{"compound": "SiC", "space_group": "P63mc", "system": "interstitial F at the Si core of the basal 30° Shockley partial, 4H polytype, Burgers vector 1/3⟨1-100⟩, line along ⟨11-20⟩, glide plane (0001), core structure: glide set, with its core atoms paired along the line, one defect per 12.3 Å of line", "method": "HSE06 on r2SCAN geometries", "remark": "the same calculation in r2SCAN missed its lab check in Si", "Eb to the dislocation (Eb > 0 attractive), EF − E_VBM = 0.72 eV [eV]": 3.48, "Eb to the dislocation (Eb > 0 attractive), EF − E_VBM = 2.96 eV [eV]": 0.56}
{"compound": "Si", "space_group": "Fd3̄m", "system": "perfect 60° dislocation with an interstitial Ca at its core,, Burgers vector 1/2⟨110⟩, line along ⟨110⟩, glide plane (111), core structure: glide set, with a 5/7 ring and its core atoms paired along the line, one defect per 15.4 Å of line", "method": "r2SCAN", "remark": "this method missed its lab check; the clean dislocation would itself be charged", "segregation energy to the dislocation for charge state +2, sign chosen so that positive means attraction [eV]": 2.92}